formula, symmetry, system, method, remark, result
HfSeTe, P3m1, "two-dimensional crystal, 1L", r2SCAN+D3(BJ), -, mean nearest-neighbour distance 2.738 Å; vertical height h between the lowest and highest atoms 3.281 Å; lattice parameter a 3.867 Å
HfSnS3(010), Pnma, 5.5 Å slab, LDA, doubtful: it includes the strain energy of another functional's geometry, γ_surf 0.86 J/m^2
rutile magnesium difluoride(001), -, 4.6 Å slab, PBEsol, -, IP 7.53 eV
ReSTe(001), F-43m, 10.0 Å slab, PBEsol, -, E_vac − E_F 4.67 eV